DFT results

crystal & space group & method & remark & top zone-centre optical mode [cm^-1] \\
\hline
GaIn3Te2Se2 & P3m1 & SevenNet-l3i5+D3(BJ) (machine-learned potential) & without LO-TO splitting & 240 \\
Fe4Co3Ni & P4/mmm & EAM (force field) & without LO-TO splitting & 318 \\